DFT results

Crystal; Space group; Case; Theory; Result
3C-carborundum; No. 216; point defect Mo_Si, 3C polytype, charge 0, spin 1, about Td symmetry, nucleus: Mo with 4 C at 2.03 Å, part of the defect and with the most spin; DD-PBE0 on HSE06 geometries; spin-up minus spin-down electron count in the atom's Voronoi cell 1.531 electrons
monoclinic hafnium(IV) oxide; No. 14; nearest-neighbor Nb_Hf–La_Hf pair, charge +2, spin 1, about C1 symmetry, nucleus: Hf with 7 O at 2.00 to 2.42 Å, 7.44 Å from the atom with the most spin; DFT-HSE06; "spin-up minus spin-down electron count in the atom's Voronoi cell -0.014 electrons; PAW-sphere s spin population of the atom -0.001 electrons; d-orbital spin population in the atom's PAW sphere -0.014 electrons"